Compound & Case & Method & Remark & Isotropic ¹⁷O hyperfine coupling [MHz] & Principal ¹⁷O hyperfine value (smallest in size) [MHz] & Principal ¹⁷O hyperfine value (middle in size) [MHz] & Principal ¹⁷O hyperfine value (largest in size) [MHz] \\
\hline
amorphous oxide with a metal composition of In:Ga:Zn = 1:2:1 & O atom (neighbours Zn at 2.06 Å (which has 4 O), Zn at 2.06 Å (4 O), In at 2.17 Å (5 O), In at 2.19 Å (5 O); 2.94 Å from the defect) at an O vacancy holding one H (charge 0; as H on metal; the missing O was bonded to 3 In and 1 Ga; nearest metals Ga at 2.2 Å, In at 2.4 Å, In at 2.5 Å, In at 2.6 Å and Zn at 3.1 Å) & LAK on r2SCAN geometries & not checked against measurements; a learned potential made the glass; it may ionize in a larger cell; this form is never the stable one in HSE06 & -106 & -91.0 & -92.0 & -135 \\
amorphous InGaZnO4 & O atom (neighbours Ga at 1.90 Å (which has 3 O), Ga at 1.94 Å (5 O), Ga at 1.97 Å (4 O); 1.97 Å from the defect) at an O vacancy (charge +1; the missing O was bonded to 2 Ga and 1 Zn; nearest metals Ga at 1.1 Å, Zn at 2.1 Å, Ga at 2.8 Å, Ga at 3.0 Å and Ga at 3.2 Å) & HSE06 on r2SCAN geometries & not checked against measurements; a learned potential made the glass; this form is never the stable one in HSE06 & -57.1 & -42.8 & -43.7 & -84.8 \\
amorphous In-Ga-Zn oxide (In:Ga:Zn = 4:2:3) & O atom (neighbours Ga at 1.82 Å (which has 3 O), Zn at 1.93 Å (4 O), Zn at 1.93 Å (4 O); 2.76 Å from the defect) at an O vacancy (charge +1; the missing O was bonded to 1 In, 1 Ga and 1 Zn; nearest metals Ga at 1.7 Å, In at 2.3 Å, Zn at 2.4 Å, In at 2.9 Å and Zn at 3.2 Å) & DFT-r2SCAN & not checked against measurements; a learned potential made the glass; it may ionize in a larger cell; this form is never the stable one in HSE06 & -64.7 & -55.5 & -55.8 & -82.9 \\
amorphous In-Zn oxide (In:Zn = 1:5) & O atom (neighbours Zn at 1.91 Å (which has 4 O), Zn at 1.92 Å (4 O), Zn at 1.92 Å (4 O); 2.51 Å from the defect) with the most spin in its sphere at interstitial H (charge 0; as H on metal; nearest metals Zn at 1.7 Å, Zn at 1.8 Å, Zn at 2.1 Å, Zn at 3.0 Å and Zn at 3.1 Å) & LAK on r2SCAN geometries & a learned potential made the glass; the structure isn't a minimum in HSE06; this form is never the stable one in HSE06 & -28.0 & -3.2 & -3.7 & -77.2 \\